According to DFT (r2SCAN), Ba₈RhPt₂Ag in P2/m has a states at the Fermi level per eV per atom of its element (Ba 5d) of 0.33, a states at the Fermi level per eV per atom of its element (Rh 4d) of 0.081, a states at the Fermi level per eV per atom of its element (Pt 5d) of 0.035 and a states at the Fermi level per eV per atom of its element (Ag 4d) of 0.007.
At the DFT (r2SCAN) level, Cu2FeTi3S8 in R-3m shows a field gradient Vzz (Cu) of 0.78 ×10²¹ V/m², a field gradient's asymmetry (Cu) of 0.14, a quadrupole coupling size (Cu) of 4.14 MHz, a highest NQR line (Cu) of 2.08 MHz, a field gradient Vzz (Fe) of 5.31 ×10²¹ V/m² and a field gradient's asymmetry (Fe) of 0.28.
According to DFT (r2SCAN), YV₆Sn₂Ge₄ in P6/mmm has a volume of 16.5 Å³ per atom.
At the r2SCAN+rVV10 level, CsGdTe2 in R-3m shows a mean electron effective mass of 0.55 electron masses.